r2SCAN ΔSCF on r2SCAN+rVV10 geometries predicts that an O atom (bonded to C and Ti, and to Al of the surface; O-C 1.44 Å, O-Ti 1.99 Å, O-surface Al 1.89 Å) of intact adsorbed Ti(OiPr)4 on OH-terminated amorphous Al<sub>2</sub>O<sub>3</sub> (7.2 OH nm⁻²) (surface concentration Γ = 0.45 nm⁻²) (remark: not checked against measurements; one small patch, and a learned potential made the glass; the surface is metastable, as it has a lower form; a bond of the surface opens) has a core-level O 1s binding-energy shift relative to O bonded to C and Ti in gaseous Ti(OiPr)4 of 0.47 eV, an initial-state part of the O 1s shift (relative to O bonded to C and Ti in gaseous Ti(OiPr)4) of 0.97 eV and a final-state (screening) part of the O 1s shift (relative to O bonded to C and Ti in gaseous Ti(OiPr)4) of -0.50 eV. PBEsol ΔSCF on HSE06 geometries gives an O atom (bonded to 3 Al at 1.77 to 1.87 Å; 2.5 Å from the defect's centre; 2.7 Å into the amorphous Al2O3 from the interface) at an O vacancy (charge 0; 3.3 Å into the amorphous Al2O3 from the interface) in a stack of amorphous Al2O3 on amorphous In3GaZn2O8 (remark: atoms' shifts narrowly missed their lab check; one small model of the interface) an O 1s BE shift (reference: mean peak position inside the amorphous Al<sub>2</sub>O<sub>3</sub>, defect absent) of 0.09 eV, an initial-state contribution to the O 1s core-level shift relative to the mean line position inside defect-free amorphous Al<sub>2</sub>O<sub>3</sub> of 0.52 eV and an O 1s CLS, screening part (ref. mean line inside defect-free a-Al<sub>2</sub>O<sub>3</sub>) of -0.43 eV.